Simulation summary

Y2ScAl2 [P4/mbm] by DFT-r2SCAN -> shear modulus G 43.4 GPa, elastic modulus 107 GPa, transverse contraction ratio 0.23, D_calc 3.64 g/cm^3, bulk modulus −V(∂P/∂V) 65.6 GPa, elastic anisotropy index Aᵁ 1.1